According to r2SCAN with HSE06 band edges, interstitial H in wolframite-type ScNbO4 [P2/c] (remark: further charges may be stable) has a FWHM at 300 K of the luminescence from hole capture by a centre of charge 0 of 0.66 eV.
At the DD-RSH-CAM level, Si_Ga in SrGa2O4 (strontium gallate) [No. 4] (site 2a at 0.22 0.67 0.72) shows a (0/+1) thermodynamic transition level above the valence band edge of 6.74 eV and a (0/+1) thermodynamic transition level below the conduction band edge of 0.06 eV.
At the r2SCAN meta-GGA level, the (1 0 2) facet of EuBi2O4Br [No. 123] (O termination above O and Bi, from the bulk band edges) shows an E_vac − E_CBM of 5.0 eV.
At the HSE06 hybrid DFT level, the S_As-N_As associate in zinc blende gallium arsenide [No. 216] (remark: the host may rearrange around N_As–S_As(-1)) shows an E_bind (energy released on pairing) for n-type limit, E_F = E_c of 0.10 eV.